First-principles data

Formula  Space group  Case  Functional  Result  expt.
trigonal C1 K4 O3 Te2  P-3m1  -  r²SCAN  mean atomic volume 26.9 Å^3/atom  -
orthorhombic intermetallic MnCo4Ga  Cmmm  -  r²SCAN  E_form -0.15 eV atom⁻¹  -
Ag3PO4  P-43n  -  r²SCAN  net spin moment 0.00 Bohr magnetons per atom  -
manganosite (MnO)  -  start: HSE06  G0W0@HSE06  E_g (G0W0/HSE06) 3.73 eV; minimum direct quasiparticle gap within a single spin channel (G_0W_0, HSE06 starting point) 4.34 eV; spin splitting of the conduction band edge (HSE06+G0W0) 0.00 eV; energy separation between spin-up and spin-down valence band maxima from one-shot GW on HSE06 0.00 eV  band gap = 3.7 eV
monoclinic lithium vanadium oxide LiVO2  Cm  treated as non-magnetic  r²SCAN  crystallographic density D_x 4.45 g/cm3; cohesive energy (E_coh) 5.50 eV atom⁻¹  LiVO2 (R-3m): density = 4.4 g/cm³
tetragonal cadmium scandium chromium oxide CdScCrO4  P-4m2  -  r²SCAN  calculated E_g^dir 2.19 eV  -
cristobalite-type PON  I2_12_12_1  -  optB86b-vdW  crystallographic density D_x 2.75 g/cm3; energy relative to the most stable decomposition products -54 meV/atom  -
LaBiFe2O6  Cm  -  r²SCAN  crystallographic density D_x 7.46 g/cm3; energy relative to the most stable decomposition products 22 meV/atom; cohesive energy (E_coh) 5.37 eV atom⁻¹  -
hexagonal Br3 H1 Si1  P6_3  -  r²SCAN+D4  mean atomic volume 30.2 Å^3/atom  -
orthorhombic cesium gadolinium selenide Cs5GdSe4  Pmmn  -  GGA-PBE  E_form -1.32 eV atom⁻¹  -
Be2(CO3)F2  Cmm2  -  HSE  calculated E_g^dir 8.51 eV  -
rhombohedral silver tantalum chloride AgTaCl6  R-3  -  r²SCAN+rVV10  E_form -1.41 eV atom⁻¹  -
Cs12S5F2  C2/m  -  GGA-PBE  E_form -1.31 eV atom⁻¹  -
hexagonal intermetallic LaMgCu  P-62m  -  r²SCAN  E_form -0.16 eV atom⁻¹  -
ScVCo2Sb2  I-42d  -  GGA-PBE  net spin moment 0.00 Bohr magnetons per atom  -
MnPdGe  Pnma  -  r²SCAN  crystallographic density D_x 8.38 g/cm3; energy relative to the most stable decomposition products 21 meV/atom; cohesive energy (E_coh) 4.12 eV atom⁻¹; DOS at the Fermi level 0.46 per eV per atom  -